We ran a collision-limit estimate on r2SCAN-D4//PBE0-D3(BJ) on the gas-phase reaction SnF3(OH) → SnF3 + OH (remark: not checked against measurements) and found that its maximum possible log10 k∞ at 200 °C, k∞ in s⁻¹ is -20.3, its maximum possible log10 k∞ at 300 °C, k∞ in s⁻¹ is -13.7 and its maximum possible log10 k∞ at 400 °C, k∞ in s⁻¹ is -9.1.